DFT results

Ge3Si7 [Imm2], +0.8% biaxial strain in the (001) plane
functional: PBEsol
remark: doubtful: the gap is so narrow that the bands may be inverted
electron effective mass: 0.23 electron masses

ordered Sn0.5Si0.5O2 [P2, #3], -2% [010] uniaxial strain
functional: mBJ
electron effective mass: 0.65 electron masses

HfZr2TiO8 [C222], +1% biaxial strain in the (001) plane
functional: r2SCAN
electron effective mass: 0.97 electron masses

Na3SbO4 [P-43n, #218], (111)-plane biaxial strain: -1%
functional: r2SCAN
electron effective mass: 0.43 electron masses

Hf3ZrO8 [P-4m2], -0.8% biaxial strain in the (110) plane
functional: LDA
electron effective mass: 0.82 electron masses

ordered In0.25Ga0.25Al0.5N [P-6m2, #187], under 2 GPa pressure
functional: PBE+D3(BJ)-ATM
electron effective mass: 0.18 electron masses

PbBr2, nanosheet
functional: r2SCAN
electron effective mass: 0.35 electron masses

Li2TaNbO6 [P4/m]
functional: PBEsol
electron effective mass: 0.44 electron masses

CsH2PO4 [P21/m, #11], [001], [010] shear strain component = +1.12%
functional: LDA
electron effective mass: 0.46 electron masses

CaCdZn6S8 [P-42m, #111]
functional: PBE
electron effective mass: 0.18 electron masses

ordered Cd0.5Zn0.5S [P3m1, #156]
functional: LDA
electron effective mass: 0.13 electron masses

Zn6S5Se [P3m1]
functional: PBEsol
electron effective mass: 0.16 electron masses